When Ba$_2$BiIrO$_6$ (#2) is calculated with GW (G0W0@HSE06), the calculated energy band gap is 1.35 eV. We ran r2SCAN+rVV10 on SrCdGeCl$_6$ (#102) and found that its electric field gradient V$_{zz}$ at Sr is 1.85 ×10²¹ V/m², its asymmetry parameter of the electric field gradient at Sr is 0.71, its Sr quadrupolar coupling constant C$_Q$ (absolute value) is 13.6 MHz, its frequency of the uppermost Sr NQR line is 2.18 MHz, its electric field gradient V$_{zz}$ at Cd is -1.33 ×10²¹ V/m² and its asymmetry parameter of the electric field gradient at Cd is 0.85. We ran r²SCAN on CdZnSeS (#156) and found that its shear modulus G is 21.5 GPa, its elastic modulus is 57.6 GPa, its Poisson's ratio ν is 0.34, its ρ$_{calc}$ is 5.00 g cm⁻³, its bulk modulus −V(∂P/∂V) is 59.3 GPa and its universal elastic anisotropy index is 0.31. When LaCu$_2$Zn$_{10}$ (#69) is calculated with r²SCAN, the reflectivity (450 nm) is 70 %, the reflectivity (550 nm) is 71 %, the reflectivity (633 nm) is 68 % and the reflectivity (650 nm) is 68 %. When Ba$_2$Si (#62) is calculated with r²SCAN, the electron effective mass along the b axis is 0.21 mₑ, the effective electron mass in the a direction is 0.31 mₑ and the m$_e$*[001] is 0.72 mₑ. When Hf (#194) is calculated with r²SCAN (remark: metallic, and in good metals electrons carry most of the heat), the electron thermal conductivity k$_e$ at 300 K (WF law) is 14 W/mK, the B/G is 1.99, the longitudinal speed of sound is 3.74 km s⁻¹, the transverse sound velocity is 2.05 km s⁻¹, the average sound velocity is 2.29 km s⁻¹, the Debye temperature is 241 K and the glass limit of κ$_{lat}$ is 0.55 W/mK. In the lab, Hf (hcp, P63/mmc) shows a longitudinal speed of sound of 3.671 km/s (293 K) and a transverse speed of sound of 2000 m/s. In the lab, Hf (phase not stated) shows a Debye temperature of 252 K (mostly from low-temperature calorimetry). We ran r²SCAN on ordered Cd$_{0.5}$Zn$_{0.5}$O (#8) and found that its hole effective mass along [010] is 0.62 mₑ and its hole mass m$_h$ at 19 degrees from [101] is 2.5 mₑ. When LiBiS$_2$ (#166) is calculated with r²SCAN, the Bi quadrupolar coupling constant C$_Q$ (absolute value) is 45.3 MHz, the frequency of the uppermost Bi NQR line is 7.55 MHz, the electric field gradient V$_{zz}$ at S is 0.57 ×10²¹ V/m², the asymmetry parameter of the electric field gradient at S is 0.00, the S quadrupolar coupling constant C$_Q$ (absolute value) is 0.959 MHz and the frequency of the uppermost S NQR line is 0.479 MHz.